[GGA-PBEsol] tetragonal AgAu [P4/mmm, no. 123], m/n superlattice, m = 1, n = 1: ρ0λ along c = 9.900 10⁻¹⁶ Ω m²
[GGA-PBE] tetragonal TcNi [P4/nmm, no. 129], m/n superlattice, m = 2, n = 2: ρ0λ along c = 5.907 10⁻¹⁶ Ω m²